SevenNet-l3i5 (machine-learned potential) gives PtTeSe (#156) (remark: doubtful: it includes the strain energy of another functional's geometry) an energy of mixing from PtSe2 and PtTe2 in the P-3m1 structure of 18.49 meV/atom.